We ran r2SCAN meta-GGA on a rhombohedral MgSc2O(11-20) slab (No. 160) (slab thickness = 9.6 Å) and found that its surface energy is 1.18 J/m^2.